Simulation summary

tetragonal As2Si2TaV (space group P4mm, tetragonal), +1.2% biaxial strain in the (110) plane | PBEsol | density of states within about 0.2 eV of the Fermi level: 0.262 states/eV per atom | energy relative to the unstrained cell: 5.235 meV/atom | mean in-plane stress, positive in tension: 4.649 GPa